First-principles data

We ran HSE06 on BaCd3O4 (I-42m) and found that its calculated Eg (direct) is 1.87 eV.
We ran HSE06 on K3Na2F5 (I4/mmm) and found that its calculated band gap is 7.89 eV.
When rhombohedral Ho5O7Cl (No. 166) is calculated with r²SCAN, of the electrons alone, at long wavelengths, the optical birefringence is 0.069 and the RI is 1.977.
We ran r²SCAN+rVV10 on tetragonal CaTl5PbH (No. 129) and found that its largest principal plasma frequency is 5.58 eV and its difference between the maximum and minimum plasma frequencies is 4.18 eV.
When trigonal Pt2ZrSe6 (No. 164) is calculated with r²SCAN+rVV10, the E_f is -0.81 eV atom⁻¹.
We ran r²SCAN, for the best-conducting or the mean polarisation on orthorhombic Li3Pd3InGe5 (No. 55) (wavelength: 800, thickness: 10) (remark: above a zero of ε1 at 0.62 eV that is too damped to count) and found that its lowest plasmon energy (best-conducting or mean polarization) is 15.86 eV.
We ran r²SCAN on cubic Ru2MoGa (No. 225) and found that its magnetization M is 0.00 μB per atom.
We ran r²SCAN on NiGe3P4 (I-42m) and found that its mean atomic volume is 18.8 Å³/atom.